Computed values

Ga2Sc3In2N7 [I4mm, No. 107] | r2SCAN | calculated band gap 0.60 eV